r2SCAN+rVV10 predicts that polar orthorhombic (space group No. 29) ZrO$_{2}$ co-substituted with Al (6.25% of cation sites) and Ce (3.12% of cation sites) plus compensating O-site vacancies (1.56% of O sites) (zero stress, one Zr$_{29}$Al$_{2}$CeO$_{63}$ SQS supercell, coherent switching path through the t-phase) has a mean anion travel with respect to the cation sublattice of 0.476 Å and an effective charge per anion over the polarisation reversal path of -1.96 e.
LAK ΔSCF on r2SCAN geometries gives an In atom (neighbours O at 2.08, 2.19, 2.21, 2.23 and 2.48 Å; H at 1.82 Å; nearest metal In at 3.29 Å; 1.82 Å from the defect) at interstitial H (charge -1; as H on metal; nearest metals In at 1.8 Å, In at 2.0 Å, In at 3.1 Å, In at 3.4 Å and In at 3.4 Å) in amorphous In2O3 (remark: not checked against measurements; a learned potential made the glass; usually not the lowest form at this charge; includes a lasting rearrangement of the glass; without the cell's charged background, about 0.2 eV higher per unit of positive charge) an In 3d XPS binding energy shift vs. the mean over In atoms in the defect-free film of -0.14 eV.
r2SCAN+rVV10 predicts that a surface O atom (bonded to H and 3 Al; donating an H bond to O; 0.1 Å below the adsorbate-free surface's top heavy atom) beside reacted EtCOOH (split into C3H5O2 (on Al) and H (on O)) on bare α-Al2O3(0001) (coverage 0.73 per nm²) (remark: other products may be lower) has an interatomic distance between bonded O and H atoms of 1.03 Å, an O-Al bond length (min) of 1.83 Å, a longest O-Al bond distance of 2.01 Å and a r(H···O) as hydrogen-bond donor of 1.52 Å.
ωB97M-V//ωB97X-D3(BJ) predicts that the separation of Fe(OH)⁺ into Fe⁺ and OH fragments in vacuum (remark: not checked against measurements; a ground state's spin is unsure) has an E$_{diss}$ at 0 K of 3.86 eV.